Calculated properties

According to r2SCAN, IrTiYO₆ (C2/c) has a hole mass (at 2° from [10−1]) of 5.1 m_e, a hole mass (along b) of 6.4 m_e and a hole mass (at 29° from the normal to the bc plane) of 15 m_e.
According to r²SCAN+U, CoBiTeO₆ (P3̄1c) has a hole mass (in the ab plane) of 2.1 m_e and a hole mass (along c) of 0.97 m_e.
According to r2SCAN, Nb₂TiO₇ (Cm) has a hole mass (along b) of 4.0 m_e.
According to r²SCAN+U, TlCr(SO4)2 (P-3) has a hole mass (in the ab plane) of 9.8 m_e and a hole mass (along c) of 46 m_e.
According to r2SCAN, Cu2SiSe3 (Cmc21) has a hole mass (along a) of 0.63 m_e, a hole mass (along b) of 0.82 m_e and a hole mass (along c) of 0.99 m_e.
According to r²SCAN+rVV10, C9H6BrClO (P21/c) has a hole mass (along b) of 6.3 m_e, a hole mass (at 4° from a) of 7.2 m_e and a hole mass (at 4° from the normal to the ab plane) of 20 m_e.
According to r²SCAN+rVV10, Cs2Cu2NpTe4 (C2/m) has a hole mass (along b) of 0.36 m_e and a hole mass (along a) of 7.0 m_e.
At the r²SCAN+rVV10 level, C₁₈H₁₈N₈NiO₂ (P1̄) shows a hole mass (at 20° from [101]) of 12 m_e and a hole mass (at 17° from a) of 24 m_e.
According to r²SCAN+rVV10, Ta₂CrS₆ (C2/m) has a hole mass (along b) of 0.13 m_e, a hole mass (at 4° from a) of 12 m_e and a hole mass (at 4° from the normal to the ab plane) of 47 m_e.
At the r²SCAN+rVV10 level, Fr3O4At (Imm2) shows a hole mass (along b) of 0.44 m_e, a hole mass (along a) of 25 m_e and a hole mass (along c) of 44 m_e.
At the r²SCAN+rVV10 level, C₁₁H₁₄N₃O₅P (P1̄) shows a hole mass (at 4° from [1−11]) of 21 m_e and a hole mass (at 17° from [11−1]) of 32 m_e.
According to r²SCAN+rVV10, Pb₂Tl₃SbS₆ (C2/m) has a hole mass (along b) of 0.41 m_e, a hole mass (at 2° from [101]) of 0.50 m_e and a hole mass (at 4° from [10−1]) of 1.6 m_e.
According to r2SCAN, NbMgYBaO₆ (P1) has a hole mass (at 26° from the normal to the ab plane) of 1.9 m_e, a hole mass (at 10° from [1−1−1]) of 5.7 m_e and a hole mass (at 21° from [01−1]) of 7.2 m_e.
According to r2SCAN, CdCuAg₂Cl₆ (P1) has a hole mass (at 12° from [11−1]) of 11 m_e, a hole mass (at 5° from [011]) of 14 m_e and a hole mass (at 20° from [1−11]) of 25 m_e.
According to r2SCAN, VBiCa₂O₆ (Cmc2₁) has a hole mass (along c) of 1.9 m_e, a hole mass (along b) of 8.7 m_e and a hole mass (along a) of 30 m_e.
According to r2SCAN, SrScAsO (Pmc21) has a hole mass (along b) of 0.52 m_e, a hole mass (along c) of 0.81 m_e and a hole mass (along a) of 0.93 m_e.